First-principles data

formula & space group & case & functional & largest atomic shift in the host crystal [Å] \\
\hline
tricobalt tetrasulfide (Co$_3$S$_4$) & #141 & neutral Co$_{i}$ center, 28 atoms per supercell & PBEsol & 0.403 \\